Computed values

We ran LDA on C40 VSi2 (remark: doubtful: it includes the strain energy of another functional's geometry) and found that its energy of formation is -0.6 eV per atom. Measurements on it find a formation enthalpy of -30 kcal/mol (298 K).
When Cr4Ti4C3N (I4mm) is calculated with BEEF-vdW, the energy of formation is -0.7 eV per atom.
When Pb3CdSnS5 (R3m) is calculated with r2SCAN-L, the energy of formation is -0.6 eV per atom.
We ran TM on K2FrI2Br (Cm) and found that its energy of formation is -1.7 eV per atom.
When NaC2O2 (C2/m) is calculated with PBEsol, the energy of formation is -1.0 eV per atom.
When Nb2Ta2ZrHf3Ge4 (C2) is calculated with PBEsol, the energy of formation is -0.7 eV per atom.
We ran PBEsol on Au2K2Se3S (Amm2) and found that its energy of formation is -0.6 eV per atom.
When Al3Ga3As2Sb4 (P3m1) is calculated with r2SCAN, the energy of formation is -0.3 eV per atom.